When Cd₂HgSe₂Te in Imm2 is calculated with GGA-PBEsol, the average volume per atom is 30.2 Å^3/atom.